Simulation summary

compound, space group, case, theory, remark, result
CaAgCoAs2, I-4m2, -1% biaxial strain in the (001) plane, r²SCAN, -, density of states within about 0.4 eV of the Fermi level 0.466 states/eV per atom; largest spin moment on one atom 1.756 μB
W2Nb2Se7Te, Pm, (001)-plane biaxial strain: +1.5%, r2SCAN+D3(BJ), -, "density of states within about 0.4 eV of the Fermi level 0.415 states/eV per atom; energy relative to the unstrained cell 5.748 meV/atom; mean in-plane stress, positive in tension 2.842 GPa"
WHf3O8, C2/m, -, AM05+U, -, density of states within about 0.4 eV of the Fermi level 0.523 states/eV per atom
strontium nickel tungstate, P4/mcc, -, SCAN, "not the ground state; doubtful: the average over energy may be far from the value at the Fermi level itself, and can even change the other way", density of states within about 0.4 eV of the Fermi level 0.115 states/eV per atom
VCoSi, Pnma, (001)-plane biaxial strain: +3%, r²SCAN, "doubtful: the average over energy may be far from the value at the Fermi level itself, and can even change the other way", density of states within about 0.4 eV of the Fermi level 0.664 states/eV per atom
pentaniobium trisilicide, I4/mcm, (001)-plane biaxial strain: +3%, SCAN, -, density of states within about 0.4 eV of the Fermi level 0.411 states/eV per atom
TiMoN2, P3m1, -4.5% biaxial strain in the (10-10) plane, SCAN, -, density of states within about 0.4 eV of the Fermi level 0.403 states/eV per atom
Mn5Fe5B4Si2, Cm, (001)-plane biaxial strain: -3%, GGA-PBEsol, -, "density of states within about 0.4 eV of the Fermi level 0.932 states/eV per atom; spin polarisation near the Fermi level -5.06 %; largest spin moment on one atom 1.507 μB; energy relative to the unstrained cell 21.57 meV/atom; mean in-plane stress, positive in tension -11.73 GPa"
TiWAlC, P-6m2, ordered P-6m2 structure with 0% unlike-atom pairs, GGA-PBE, -, density of states within about 0.4 eV of the Fermi level 0.411 states/eV per atom
TaNb2N3, C2/m, -, GGA-PBE, -, density of states within about 0.4 eV of the Fermi level 0.380 states/eV per atom
Hf2Ni3Si4, Cmce, -, r²SCAN, -, density of states within about 0.4 eV of the Fermi level 0.363 states/eV per atom
tantalum(IV) carbide, P3m1, -, GGA-PBE, -, density of states within about 0.4 eV of the Fermi level 0.413 states/eV per atom
WHf2ReS5Se3, Pm, -, r²SCAN, -, density of states within about 0.4 eV of the Fermi level 0.345 states/eV per atom
Ni2STe, Cm, -, optB88-vdW, -, density of states within about 0.4 eV of the Fermi level 0.758 states/eV per atom; highest zone-centre vibration of the computed cell 425.7 cm⁻¹
Mo3ReS8, Imm2, 3 GPa, revTPSS, -, density of states within about 0.4 eV of the Fermi level 0.238 states/eV per atom
LiSr3IrO6, R-3c, (0001)-plane biaxial strain: +0.5%, GGA-PBE, -, density of states within about 0.4 eV of the Fermi level 0.368 states/eV per atom; spin polarisation near the Fermi level -58.92 %; largest spin moment on one atom 1.093 μB